DFT (r2SCAN) run on CdGaAsS (R3m), (11-20) facet, 8.1 Å film finished: calculated band gap = 1.97 eV
hybrid DFT (HSE06) run on Ta2AuAl (I4/mmm) finished: calculated band gap = 0.00 eV
DFT-PBEsol run on CoPtCu2 (I4/mmm), (100) facet, 5.5 Å film finished: calculated band gap = 0.00 eV
DFT-PBEsol run on Tl2HSBr (P21/m), (100) surface, 18.0 Å film finished: calculated band gap = 1.68 eV
r2SCAN+rVV10 run on HgPH3 (P21/m) finished: calculated band gap = 2.13 eV
DFT (r2SCAN) run on NiFe2Se4 (C2/m) (remark: doubtful) finished: calculated band gap = 0.00 eV
hybrid DFT (HSE06) run on MoPt5, slab model of the (010) surface, about 12 Å thick, with Ir for the outermost Pt finished: calculated band gap = 0.00 eV
DFT-PBEsol run on ScCr6Ge6 (P6/mmm), (10-11) facet, 3.8 Å film finished: calculated band gap = 0.00 eV
rMS-RPBEl run on La2AgSn2 (P4/mbm) finished: calculated band gap = 0.00 eV
hybrid DFT (HSE06) run on TiPdIn (P-62m), (10-10) surface, 11.0 Å film finished: calculated band gap = 0.00 eV
HISS run on ordered GdPd2Si0.5Ge1.5 (Amm2) finished: calculated band gap = 0.00 eV
DFT-PBEsol run on TaCo2NiSi5 (P3m1) finished: calculated band gap = 0.00 eV